First-principles data

Formula  Case  Method  Remark  Lower limit of log10 of the uptake rate on H-terminated Si over that on SiO2 (250 °C)  Lower limit of log10 of the uptake rate on H-terminated Si over that on SiO2 (400 °C)  Lower limit of log10 of the uptake rate on H-terminated Si over that on SiO2 (550 °C)  Upper limit of log10 of the uptake rate on H-terminated Si over that on SiO2 (250 °C)  Upper limit of log10 of the uptake rate on H-terminated Si over that on SiO2 (400 °C)  Upper limit of log10 of the uptake rate on H-terminated Si over that on SiO2 (550 °C)
(2×1)-reconstructed Si(100) with each dimer atom capped by a single H compared with amorphous SiO₂ bearing 4.1 OH/nm²  initial uptake of MoO2Br2 with no inhibitor, precursor partial pressure 10 Pa  transition-state theory on rev-vdW-DF2//r2SCAN+rVV10 (no better than guessing on published processes)  this method missed its lab check on sticking probabilities; first steps on ideal surfaces, not a film's selectivity; one patch of a glass that a learned potential made; the limits are for a further step that takes 1 s or no time; the slab has a lower form; this approach missed its lab check on selectivity  -6.6  -5.9  -7.0  -2.0  -1.4  -1.1